clean GaN(10-10), strained by −3.0% in its plane, neutral O atom on N's site, 1.24 nm² cell / rev-vdW-DF2//r2SCAN+rVV10 (remark: r2SCAN+rVV10 missed its lab check; the reference has a trapped carrier, so it depends on that one's depth) / ΔE_seg(L6→L1, the top layer), negative for favourable segregation: -1.73 eV / segregation energy to the 4th atomic layer from the 6th (negative = energetically favored): -0.20 eV
hydrogen-terminated Si(110) surface, neutral Sb atom on Si's site, slab area 1.25 nm² per cell / HSE06-D3(BJ)//r2SCAN+rVV10 (remark: r2SCAN+rVV10 missed its lab check; its electronic state is in doubt) / segregation energy from the sixth atomic layer to the top atomic layer (negative if favourable): 0.57 eV / segregation energy from the sixth atomic layer to the second atomic layer (negative if favourable): 0.12 eV / segregation energy from the sixth atomic layer to the third atomic layer (negative if favourable): 0.03 eV / segregation energy from the sixth atomic layer to the fourth atomic layer (negative if favourable): 0.00 eV / segregation energy from the sixth atomic layer to the top atomic layer, with that site's H gone to the gas as ½ H2 (negative if favourable): -1.09 eV
H-covered Si(110), neutral Bi atom on Si's site, 1.25 nm² cell / rev-vdW-DF2//r2SCAN+rVV10 (remark: r2SCAN+rVV10 missed its lab check) / ΔE_seg(L6→L1, the top layer), negative for favourable segregation: 0.04 eV / segregation energy from the sixth atomic layer to the second atomic layer, negative if favourable: -0.01 eV / E_seg(6→3), negative = favourable: 0.00 eV / segregation energy to the 4th atomic layer from the 6th (negative = energetically favored): -0.02 eV / segregation energy from the sixth atomic layer to the top atomic layer, with that site's H gone to the gas as ½ H2 (negative if favourable): -1.53 eV
Cl-covered Si(110), neutral Al atom on Si's site, periodic surface cell, 1.25 nm² / RPBE//r2SCAN+rVV10 (remark: r2SCAN+rVV10 missed its lab check; includes the strain of a crowded layer) / ΔE_seg(L6→L1, the top layer), negative for favourable segregation: -0.49 eV / segregation energy from the sixth atomic layer to the second atomic layer, negative if favourable: 0.04 eV / E_seg(6→3), negative = favourable: -0.02 eV / segregation energy to the 4th atomic layer from the 6th (negative = energetically favored): -0.02 eV / segregation energy from the sixth atomic layer to the top atomic layer, with that site's Cl gone to the gas as ½ Cl2 (negative if favourable): 0.56 eV
H-covered Ge(110), neutral Sb atom on Ge's site, 1.36 nm² cell / HSE06-D3(BJ)//r2SCAN+rVV10 (remark: r2SCAN+rVV10 missed its lab check; its electronic state is in doubt) / ΔE_seg(L6→L1, the top layer), negative for favourable segregation: -0.10 eV / segregation energy from the sixth atomic layer to the second atomic layer, negative if favourable: 0.10 eV / E_seg(6→3), negative = favourable: 0.03 eV / segregation energy to the 4th atomic layer from the 6th (negative = energetically favored): -0.01 eV / segregation energy from the sixth atomic layer to the top atomic layer, with that site's H gone to the gas as ½ H2 (negative if favourable): -1.52 eV
clean GaN(101̄0) surface under +3.0% in-plane strain, neutral C atom on N's site, periodic surface cell, 1.40 nm² / HSE06-D3(BJ)//r2SCAN+rVV10 (remark: r2SCAN+rVV10 missed its lab check) / ΔE_seg(L6→L1, the top layer), negative for favourable segregation: -0.88 eV / segregation energy from the sixth atomic layer to the second atomic layer, negative if favourable: -0.65 eV / E_seg(6→3), negative = favourable: -0.45 eV / segregation energy to the 4th atomic layer from the 6th (negative = energetically favored): 0.12 eV
InP(110) clean surface, neutral Zn atom on In's site, periodic surface cell, 1.47 nm² / HSE06-D3(BJ)//r2SCAN+rVV10 (remark: r2SCAN+rVV10 missed its lab check; its electronic state is in doubt; may include the trapping of the dopant's carrier) / ΔE_seg(L6→L1, the top layer), negative for favourable segregation: -0.47 eV / segregation energy from the sixth atomic layer to the second atomic layer, negative if favourable: -0.25 eV / E_seg(6→3), negative = favourable: -0.05 eV / segregation energy to the 4th atomic layer from the 6th (negative = energetically favored): -0.03 eV
GaAs(110) clean surface, neutral Al atom on Ga's site, periodic surface cell, 1.35 nm² / rev-vdW-DF2//r2SCAN+rVV10 (remark: r2SCAN+rVV10 missed its lab check) / ΔE_seg(L6→L1, the top layer), negative for favourable segregation: 0.23 eV / segregation energy from the sixth atomic layer to the second atomic layer, negative if favourable: -0.01 eV / E_seg(6→3), negative = favourable: 0.01 eV / segregation energy to the 4th atomic layer from the 6th (negative = energetically favored): 0.00 eV